Task: estimate the SCAN result for Na2O (Fm-3m).
Answer: net moment 0.0 μB per atom

Task: estimate the r²SCAN result for the (001) surface of Pd6NiSb (P4/nmm).
Answer: surface energy 1.3 J/m²

Task: estimate the r²SCAN+rVV10 result for ZrMgTe3 (C2/m).
Answer: volume 33 Å³ per atom

Task: estimate the r²SCAN+U result for YPtCrO5 (Pbam).
Answer: largest atomic moment 2.33 μB, magnetisation 0.00 T and lead of parallel spins over the best other order -7 meV per magnetic atom

Task: estimate the r²SCAN+rVV10 result for the (211) surface of HfBiCl7 (Pmc21).
Answer: surface energy 0.2 J/m²

Task: estimate the r²SCAN+rVV10 result for Ti2PtTe4 (P3) (remark: the magnetic order is undecided).
Answer: net moment 0.0 μB per atom

Task: estimate the r²SCAN+U result for FeCdBiSrO6 (R3).
Answer: shear modulus 62 GPa and Young's modulus 162 GPa

Task: estimate the r²SCAN+rVV10 result for VSb2Se7 (P-1).
Answer: calculated least direct gap 0.32 eV